Simulation summary

Within HSE06, As substituting for Si (site 2 of 5) in GeSi5 (space group P-6m2) (1 in 40) (remark: doubtful) is found to have a calculated widest gap near the Fermi level of 0.296 eV, a net spin moment of the cell of 0.500 μB and a largest spin moment on one atom of 0.005 μB.